Computed values

Within r²SCAN, HfRu<sub>3</sub>Ga<sub>2</sub> [P-3m1, #164] is found to have a V/N of 14.6 Å³ per atom.